{"formula": "BeHgCuS3", "sg": "Imm2", "xc": "r²SCAN", "reflectance at 589 nm [%]": 15.53, "refractive index at 589 nm": 2.238, "extinction coefficient at 589 nm": 0.336, "refractive index at 193 nm": 2.385, "extinction coefficient at 193 nm": 0.876}
{"formula": "Ru2As3N", "sg": "#6", "xc": "r2SCAN+rVV10", "reflectance at 589 nm [%]": 47.42, "refractive index at 589 nm": 4.778, "extinction coefficient at 589 nm": 1.721, "refractive index at 193 nm": 1.738, "extinction coefficient at 193 nm": 2.731}
{"formula": "Cu3AsS4", "sg": "Pc", "xc": "r²SCAN", "reflectance at 589 nm [%]": 16.54, "refractive index at 589 nm": 2.233, "extinction coefficient at 589 nm": 0.500, "refractive index at 193 nm": 2.332, "extinction coefficient at 193 nm": 1.625, "experiment": "Cu3AsS4 (enargite, Pmn21): refractive index = 2.82 (least principal value)"}
{"formula": "MgGa2SnO6", "sg": "P-3m1", "xc": "G0W0+BSE", "reflectance at 589 nm [%]": 9.503, "refractive index at 589 nm": 1.891}
{"formula": "P2S3", "sg": "P21/m", "xc": "SOGGA11", "reflectance at 589 nm [%]": 54.73, "refractive index at 589 nm": 3.496, "extinction coefficient at 589 nm": 3.267, "refractive index at 193 nm": 1.593, "extinction coefficient at 193 nm": 1.762}
{"formula": "SrCoCuGa2", "sg": "P4/mmm", "xc": "GGA-PBEsol", "reflectance at 589 nm [%]": 52.02, "refractive index at 589 nm": 4.318, "extinction coefficient at 589 nm": 2.778, "refractive index at 193 nm": 1.193, "extinction coefficient at 193 nm": 1.949}
{"formula": "calcium hydride CaH2", "sg": "#225", "xc": "GGA-PBEsol", "reflectance at 589 nm [%]": 14.17, "refractive index at 589 nm": 2.207, "extinction coefficient at 589 nm": 0.002, "refractive index at 193 nm": 1.926, "extinction coefficient at 193 nm": 0.867}
{"formula": "Cr-Rh-Co-Ni compound Cr2Rh2CoNi", "sg": "#6", "xc": "r²SCAN", "reflectance at 589 nm [%]": 72.94, "refractive index at 589 nm": 4.199, "extinction coefficient at 589 nm": 5.919, "refractive index at 193 nm": 0.926, "extinction coefficient at 193 nm": 2.378}
{"formula": "ScPt2Cu", "sg": "P4/mmm", "case": "on the lattice of ScPt2Hg", "xc": "GGA-PBEsol", "reflectance at 589 nm [%]": 63.11, "refractive index at 589 nm": 3.332, "extinction coefficient at 589 nm": 4.167, "refractive index at 193 nm": 1.016, "extinction coefficient at 193 nm": 1.796}
{"formula": "Rh-Co-Ag-Cu compound RhCo3Ag3Cu", "sg": "#115", "xc": "GGA-PBEsol", "reflectance at 589 nm [%]": 66.47, "refractive index at 589 nm": 2.268, "extinction coefficient at 589 nm": 4.046, "refractive index at 193 nm": 1.141, "extinction coefficient at 193 nm": 1.529}
{"formula": "wolframite-type FeWO4", "case": "ε_biax = +2.25% in the (001) plane", "xc": "MVS", "reflectance at 589 nm [%]": 11.38, "refractive index at 589 nm": 1.998, "extinction coefficient at 589 nm": 0.173, "refractive index at 193 nm": 1.780, "extinction coefficient at 193 nm": 1.255, "experiment": "unstrained FeWO4 (ferberite, P2/c): refractive index = 2.4 (at 671 nm)"}
{"formula": "lead iron tantalum oxide Pb2FeTaO6", "sg": "#123", "xc": "OFR2", "remark": "not the ground state", "reflectance at 589 nm [%]": 25.15, "refractive index at 589 nm": 2.995, "extinction coefficient at 589 nm": 0.215, "refractive index at 193 nm": 2.000, "extinction coefficient at 193 nm": 1.863}
{"formula": "In4NSb3", "sg": "#25", "xc": "r²SCAN", "reflectance at 589 nm [%]": 34.53, "refractive index at 589 nm": 3.599, "extinction coefficient at 589 nm": 0.917, "refractive index at 193 nm": 0.966, "extinction coefficient at 193 nm": 2.156}
{"formula": "Hf-Pt-Al compound Hf6PtAl2", "sg": "#189", "case": "uniaxially strained by +1.6% along [1-100]", "xc": "rSCAN", "reflectance at 589 nm [%]": 49.99, "refractive index at 589 nm": 3.835, "extinction coefficient at 589 nm": 2.701, "refractive index at 193 nm": 1.618, "extinction coefficient at 193 nm": 1.952}
{"formula": "Ba-Rh-Co-Sn compound BaRhCoSn2", "sg": "#129", "xc": "GGA-PBEsol", "reflectance at 589 nm [%]": 53.10, "refractive index at 589 nm": 2.482, "extinction coefficient at 589 nm": 3.008, "refractive index at 193 nm": 1.539, "extinction coefficient at 193 nm": 1.929}
{"formula": "Hg3CdS2Se2", "sg": "#35", "case": "in the Hg3ZnS2Se2 lattice", "xc": "HSE", "reflectance at 589 nm [%]": 23.74, "refractive index at 589 nm": 2.836, "extinction coefficient at 589 nm": 0.401, "refractive index at 193 nm": 2.351, "extinction coefficient at 193 nm": 1.649}
{"formula": "Y-Ag-Cu-Pb compound YAgCuPb", "sg": "#216", "xc": "GGA-PBEsol", "reflectance at 589 nm [%]": 62.81, "refractive index at 589 nm": 2.789, "extinction coefficient at 589 nm": 3.955, "refractive index at 193 nm": 0.950, "extinction coefficient at 193 nm": 1.911}
{"formula": "zirconium platinum silicide Zr3Pt2Si4", "sg": "#12", "case": "ε_biax = -0.75% in the (010) plane", "xc": "GGA-PBEsol", "reflectance at 589 nm [%]": 52.97, "refractive index at 589 nm": 3.464, "extinction coefficient at 589 nm": 3.088, "refractive index at 193 nm": 1.980, "extinction coefficient at 193 nm": 2.422}
{"formula": "iron palladium arsenide FePdAs", "sg": "#129", "xc": "revTPSS", "reflectance at 589 nm [%]": 54.17, "refractive index at 589 nm": 3.242, "extinction coefficient at 589 nm": 3.210, "refractive index at 193 nm": 1.608, "extinction coefficient at 193 nm": 2.060}
{"formula": "InAl3N2Sb2", "sg": "#35", "xc": "BEEF-vdW", "reflectance at 589 nm [%]": 45.72, "refractive index at 589 nm": 2.832, "extinction coefficient at 589 nm": 2.487, "refractive index at 193 nm": 1.183, "extinction coefficient at 193 nm": 2.106}
{"formula": "cobalt platinum oxide CoPtO3", "sg": "#65", "xc": "GGA-PBEsol", "reflectance at 589 nm [%]": 38.64, "refractive index at 589 nm": 2.915, "extinction coefficient at 589 nm": 1.917, "refractive index at 193 nm": 1.804, "extinction coefficient at 193 nm": 1.525}
{"formula": "Ga4AsBi3", "sg": "#215", "xc": "SCAN", "reflectance at 589 nm [%]": 42.54, "refractive index at 589 nm": 3.694, "extinction coefficient at 589 nm": 1.919, "refractive index at 193 nm": 0.792, "extinction coefficient at 193 nm": 2.149}
{"formula": "PICl6", "sg": "#113", "xc": "r2SCAN+D3(BJ)", "reflectance at 589 nm [%]": 12.21, "refractive index at 589 nm": 2.074, "extinction coefficient at 589 nm": 0.000, "refractive index at 193 nm": 1.677, "extinction coefficient at 193 nm": 0.106}
{"formula": "Zr-Ta-Nb compound ZrTaNb", "sg": "#156", "case": "ε_biax = -2.4% in the (0001) plane", "xc": "WC", "reflectance at 589 nm [%]": 57.24, "refractive index at 589 nm": 2.596, "extinction coefficient at 589 nm": 3.369, "refractive index at 193 nm": 0.895, "extinction coefficient at 193 nm": 2.681}
{"formula": "high-pressure clinoenstatite (MgSiO3)", "case": "ε_biax = +1% in the (100) plane", "xc": "HSE06+BSE", "reflectance at 589 nm [%]": 7.541, "refractive index at 589 nm": 1.757, "experiment": "unstrained MgSiO3 (enstatite (orthorhombic)): refractive index = 1.65 (at 589 nm, single value)"}
{"formula": "ε-FeSi", "sg": "P213", "case": "-4.5% biaxial strain in the (110) plane", "xc": "DFT-LDA", "remark": "doubtful: the pseudopotential, basis or grid may have caused an error", "reflectance at 589 nm [%]": 40.69, "refractive index at 589 nm": 3.766, "extinction coefficient at 589 nm": 1.638, "refractive index at 193 nm": 3.590, "extinction coefficient at 193 nm": 1.708}
{"formula": "O", "sg": "#136", "case": "pressurized to 8 GPa", "xc": "rev-vdW-DF2", "reflectance at 589 nm [%]": 3.752, "refractive index at 589 nm": 1.480, "extinction coefficient at 589 nm": 0.016, "refractive index at 193 nm": 1.846, "extinction coefficient at 193 nm": 1.051, "experiment": "O2 (solid) at ambient pressure: refractive index = 1.25 (4 K)"}
{"formula": "Ni-Au-Sn compound Ni2AuSn", "sg": "#38", "xc": "GGA-PBEsol", "reflectance at 589 nm [%]": 49.04, "refractive index at 589 nm": 2.512, "extinction coefficient at 589 nm": 2.717, "refractive index at 193 nm": 1.563, "extinction coefficient at 193 nm": 2.094}
{"formula": "zirconium tungsten silicide Zr2WSi2", "sg": "#127", "case": "ε_biax = +2.4% in the (001) plane", "xc": "r²SCAN", "reflectance at 589 nm [%]": 49.71, "extinction coefficient at 589 nm": 2.750, "refractive index at 193 nm": 2.312, "extinction coefficient at 193 nm": 2.389}
{"formula": "hafnium aluminum carbide Hf4AlC3", "sg": "#194", "xc": "GGA-PBEsol", "reflectance at 589 nm [%]": 47.55, "refractive index at 589 nm": 2.999, "extinction coefficient at 589 nm": 2.623, "refractive index at 193 nm": 1.937, "extinction coefficient at 193 nm": 1.766}
{"formula": "Cu6SiGe", "sg": "#25", "case": "-3% [100] uniaxial strain, lateral dimensions fixed", "xc": "GGA-PBEsol", "reflectance at 589 nm [%]": 50.27, "refractive index at 589 nm": 2.950, "extinction coefficient at 589 nm": 2.851, "refractive index at 193 nm": 1.417, "extinction coefficient at 193 nm": 2.076}
{"formula": "Mg7MnO8", "sg": "P4/mmm", "xc": "HSE", "reflectance at 589 nm [%]": 6.150, "refractive index at 589 nm": 1.659, "extinction coefficient at 589 nm": 0.000, "refractive index at 193 nm": 1.877, "extinction coefficient at 193 nm": 0.035}